[LMBJ] cadmium metaborate (CdB2O4) (Cccm), under uniaxial strain of -1.6% in the [100] direction: theoretical direct band gap = 6.031 eV
[DD-RSH-CAM] ScSI (R-3m), on the lattice of YSI: theoretical direct band gap = 3.875 eV